Calculated properties

We ran MACE-MPA-0 (machine-learned potential) on a neutral Yb vacancy (V_Yb) in anti-Th3P4-type Yb₄As₃ (28-atom cell, Yb-rich growth conditions) and found that its defect formation energy is 4.0 eV.

When a neutral Bi interstitial in HfPd9Bi2 (P4/mmm) (24-atom cell, from the pure elements) is calculated with HSE06 hybrid DFT (remark: doubtful: it includes the strain energy of another functional's geometry), the defect formation energy is 2.8 eV.

When a neutral Pt vacancy (V_Pt) (site 1 of 3) in rhombohedral intermetallic Yb₃Pt₄ (R3̄) (28-atom cell, Yb-rich growth conditions) is calculated with PET-OMat-S (machine-learned potential), the defect formation energy is -0.5 eV.

When a neutral I-on-Ca antisite defect (I_Ca) (next to 2 Bi, 2 I and 2 Te) in tetragonal BiCa₄Te₂I (I4/mmm) (32-atom cell, μ_i = μ_i(pure element)) is calculated with DFT (PBEsol) (remark: doubtful), the defect formation energy is 3.1 eV.

When a neutral Ga vacancy (V_Ga) (site 1 of 2) in monoclinic indium gallium aluminum phosphide (In₄Ga₂AlP₇) (Cm) (42-atom cell, μ_i = μ_i(pure element)) is calculated with DFT (PBEsol), the defect formation energy is 4.5 eV.

When a neutral C vacancy in Ti3AuC (Pm-3m) (40-atom cell, from the pure elements) is calculated with r2SCAN meta-GGA (remark: doubtful), the defect formation energy is 2.9 eV.

When a neutral C vacancy (V_C) (next to 3 Nb and 3 Ta) in rhombohedral titanium tantalum niobium carbide (TiTa₂NbC₃) (R3m) (28-atom cell, μ_i = μ_i(pure element)) is calculated with DFT (PBEsol), the defect formation energy is 1.9 eV.

We ran r²SCAN+rVV10 on a neutral Fe-on-Co antisite defect (Fe_Co) in tetragonal iron cobalt sulfide (FeCo₂S₄) (I4₁/amd) (28-atom cell, μ_i = μ_i(pure element)) and found that its defect formation energy is 0.6 eV.

When a neutral Sb vacancy (V_Sb) (next to 4 Al) in triclinic Al₄GaAs₂Sb₃ (P1) (40-atom cell, μ_i = μ_i(pure element)) is calculated with AM05 (remark: doubtful: it includes the strain energy of another functional's geometry), the defect formation energy is 3.2 eV.

We ran HSE06 hybrid DFT on a neutral C vacancy (V_C) in hexagonal GaZr₄GeC₂ (P6̄m2) (32-atom cell, μ_i = μ_i(pure element)) (remark: doubtful: it includes the strain energy of another functional's geometry) and found that its defect formation energy is 3.4 eV.

When the neutral H interstitial (Hᵢ) in rhombohedral hafnium titanium nitride (Hf₆TiN₇) (R3̄) (28-atom cell, μ_i = μ_i(pure element)) is calculated with HSE06 hybrid DFT (remark: doubtful: it includes the strain energy of another functional's geometry), the defect formation energy is 1.5 eV.

When the neutral In self-interstitial (Inᵢ) in trigonal ordered InP₀.₇₅As₀.₂₅ (P3m1) (32-atom cell, μ_i = μ_i(pure element)) is calculated with r²SCAN+D3(BJ) (remark: doubtful), the defect formation energy is 2.9 eV.

We ran r2SCAN meta-GGA on the neutral H interstitial (Hᵢ) in hexagonal intermetallic CaRh₃Ga₂ (P6/mmm) (36-atom cell, μ_i = μ_i(pure element)) and found that its defect formation energy is -0.5 eV.

We ran DFT-LDA on a neutral Cl vacancy (V_Cl) (2-fold site) in a sheet of lithium zinc chloride (LiZnCl₃) (40-atom cell, μ_i = μ_i(pure element)) (remark: doubtful: it includes the strain energy of another functional's geometry) and found that its defect formation energy is 4.1 eV.

We ran BLYP on a neutral S vacancy (V_S) (next to 4 Zn) in hexagonal Zn₂CdS₂Se (P6₃mc) (48-atom cell, μ_i = μ_i(pure element)) (remark: doubtful: it includes the strain energy of another functional's geometry) and found that its defect formation energy is 3.2 eV.

We ran DFT-LDA on the neutral Te self-interstitial (Teᵢ) in orthorhombic barium tin telluride (BaSn₂Te₃) (Pmc2₁) (24-atom cell, μ_i = μ_i(pure element)) (remark: doubtful: it includes the strain energy of another functional's geometry) and found that its defect formation energy is 0.4 eV.

When a neutral Sr vacancy in SrAuZn2Sn (I4mm) (25-atom cell, from the pure elements) is calculated with r2SCAN meta-GGA, the defect formation energy is 3.4 eV.

We ran OFR2 on a neutral Cu-on-Ru antisite in Sc4RuCu2Zn (R-3m) (32-atom cell, from the pure elements) (remark: doubtful: it includes the strain energy of another functional's geometry) and found that its defect formation energy is 0.7 eV.

When a neutral Te vacancy (V_Te) (site 3 of 4) in trigonal WTaSe₂Te₂ (P3m1) (36-atom cell, μ_i = μ_i(pure element)) is calculated with HSE06 hybrid DFT (remark: doubtful: it includes the strain energy of another functional's geometry), the defect formation energy is 2.8 eV.

When a neutral Ru vacancy (V_Ru) in cubic intermetallic Cr₂Ru (Fd3̄m) (24-atom cell, Cr-rich growth conditions) is calculated with PET-OMat-S (machine-learned potential), the defect formation energy is 3.9 eV.

We ran r²SCAN+rVV10 on a neutral Te vacancy (V_Te) (site 2 of 2) in trigonal MoSeTe (P3̄m1) (36-atom cell, μ_i = μ_i(pure element)) and found that its defect formation energy is 2.4 eV.

When the neutral Ga self-interstitial (Gaᵢ) in monoclinic Ga₆NAs₄Sb (Cm) (36-atom cell, μ_i = μ_i(pure element)) is calculated with MS-B86bl (remark: doubtful: it includes the strain energy of another functional's geometry), the defect formation energy is 0.8 eV.

We ran DFT (PBEsol) on a neutral Zn vacancy (V_Zn) in cubic intermetallic MoZn₃ (Pm3̄m) (32-atom cell, Zn-rich growth conditions) (remark: doubtful) and found that its defect formation energy is 1.7 eV.

When the neutral Ta self-interstitial (Taᵢ) in monoclinic tantalum platinum telluride (TaPtTe₅) (P2₁/m) (28-atom cell, μ_i = μ_i(pure element)) is calculated with r2SCAN meta-GGA (remark: doubtful: it includes the strain energy of another functional's geometry), the defect formation energy is 2.3 eV.

We ran HSE06 hybrid DFT on a neutral O interstitial in NiCu3 (P4/mmm) (32-atom cell, Ni-rich) (remark: doubtful: it includes the strain energy of another functional's geometry) and found that its defect formation energy is 0.9 eV.

When a neutral Co vacancy (V_Co) (site 1 of 4) in trigonal intermetallic TiWCo₈Al₂ (P3m1) (36-atom cell, μ_i = μ_i(pure element)) is calculated with r2SCAN meta-GGA, the defect formation energy is 1.1 eV.

When a neutral Zn vacancy (V_Zn) (site 3 of 3) in orthorhombic Zn₃CdS₃Se (Pmm2) (32-atom cell, μ_i = μ_i(pure element)) is calculated with r2SCAN meta-GGA, the defect formation energy is 4.5 eV.

We ran HSE06 hybrid DFT on a neutral Li interstitial in GaAl7P7As (Cm) (32-atom cell, from the pure elements) (remark: doubtful: it includes the strain energy of another functional's geometry) and found that its defect formation energy is 0.6 eV.

When a neutral Mo vacancy (V_Mo) (site 4 of 5) in orthorhombic molybdenum platinum silicide (Mo₁₂PtSi₃) (Pmmm) (32-atom cell, μ_i = μ_i(pure element)) is calculated with r²SCAN+SOC (remark: doubtful: it includes the strain energy of another functional's geometry), the defect formation energy is 2.7 eV.

When a neutral In vacancy (V_In) in orthorhombic copper indium silicide (Cu₆InSi) (Pmm2) (32-atom cell, μ_i = μ_i(pure element)) is calculated with r2SCAN meta-GGA, the defect formation energy is 1.4 eV.

We ran r2SCAN meta-GGA on a neutral Sc-on-Bi antisite defect (Sc_Bi) in orthorhombic Sc₅Si₂Bi (Fmmm) (32-atom cell, μ_i = μ_i(pure element)) and found that its defect formation energy is 3.4 eV.

When the neutral Ar interstitial (Arᵢ) in tetragonal cesium magnesium zinc arsenide (CsMg₂Zn₂As₃) (P4̄m2) (32-atom cell, μ_i = μ_i(pure element)) is calculated with r2SCAN meta-GGA, the defect formation energy is 2.5 eV.